| compound | space group | case | functional | result |
|---|---|---|---|---|
| CaZn2Bi2 | #164 | (10-11) surface plane, film thickness 10.4 Å | PBEsol | theoretical lowest direct bandgap 0.348 eV |
| MnIn2S2Se2 | #5 | - | PBEsol+DMFT | maximum dynamically screened moment of a d shell in the paramagnetic state 4.772 μB; largest instantaneous d-shell magnetic moment 4.797 μB |
| MgMn5Se6 | #189 | - | PBEsol | volume per atom 23.0 Å3/atom |
| RhPdZnGa | P4mm | - | PBEsol | volume per atom 13.6 Å3/atom |
| Sc4Pd2Al | R-3m | (0001) surface, 7.3 Å film | PBEsol+DMFT | maximum dynamically screened moment of a d shell in the paramagnetic state 0.000 μB; largest instantaneous d-shell magnetic moment 0.778 μB; quasiparticle mass renormalisation 1.002 |
| D022 TaPd3 | #139 | substitutional Sc on the Ta site (Sc_Ta), with 20% scandium | PBEsol | DOS within ~0.4 eV of EF 0.408 states/eV per atom |
| Ta2Ru | #139 | - | PBEsol | DOS within ~0.2 eV of EF 0.862 states/eV per atom; average vF 3.971 10⁵ m/s |
| Cu2SiSeTe2 | #36 | - | MACE-MPA-0 (machine-learned potential) | incompressibility 48 GPa |
| Mg4In2N | I41/amd | (110) surface, 4.6 Å film | LDA | DOS within ~0.2 eV of EF 0.355 states/eV per atom |
| La2CuO4 | #64 | substitutional Pb on the La site (Pb_La), site fraction 1/8 | r2SCAN | lattice parameter along the a axis 5.312 Å; unit-cell edge length b 13.31 Å; c 5.354 Å; average distance from the impurity site to the 8 nearest atoms 2.762 Å; relative change in volume per atom -0.635 % |
| GaAl4P2As3 | R3m | - | HSE06 | E_f -0.63 eV atom⁻¹ |
| MgAuP | P3m1 | - | MACE-MPA-0 (machine-learned potential) | lowest optical phonon frequency at Γ (imaginary shown as negative) 46.77 cm^-1 |